DFT results

Formula; Space group; System; Functional; Remark; Result
TaMo₃; #225; -; PET-OMAD-S (machine-learned potential); -; volume per atom 15.8 Å^3/atom
Ba₂FeRuO₆; #225; -; PET-OMat-S (machine-learned potential); -; bulk modulus K 143 GPa
Sr₂CdNBi; #123; -; PET-MAD-S 1.6 (machine-learned potential); -; volume per atom 25.4 Å^3/atom
Mn₄BC; #124; superlattice period 1 + 1; PET-OMat-S (machine-learned potential); -; volume per atom 8.7 Å^3/atom
Sc4Ir2CoNi; R-3m; 1 + 1 superlattice; DFT (PBEsol); -; bulk modulus K 153 GPa
CrMoP₂; #187; superlattice period 2 + 2; HSEsol; -; calculated band-gap energy 0.00 eV
TlAlPAs; #25; -; DFT (r2SCAN); -; volume per atom 25.0 Å^3/atom
YLu; #164; superlattice period 2 + 2; DFT (PBEsol); -; bulk modulus K 46 GPa
MoV₄; #87; -; DFT (r2SCAN); -; volume per atom 13.8 Å^3/atom
HfBiTe; -; sheet, two layers, parallel, Te over Hf; HSE06+D3(BJ); doubtful; work function φ 4.65 eV
MnCo₃Ga₂; #65; -; DFT-LDA; doubtful: it includes the strain energy of another functional's geometry; formation energy -0.24 eV per atom
Ag₂AlGaO₄; #166; superlattice period 2 + 2; r²SCAN+D3(BJ); doubtful; reciprocal of the direction-averaged inverse hole effective mass 0.828 m_0